Calculated properties

1. Nb$_2$Ti$_2$PbBa$_2$KO$_{12}$(110) surface (P$\bar{4}$m2): DFT (r2SCAN) surface energy γ 1.01 J/m²
2. TlCdAsSe3 (Pmn21), (111) surface: r²SCAN+rVV10 surface energy γ 0.35 J/m²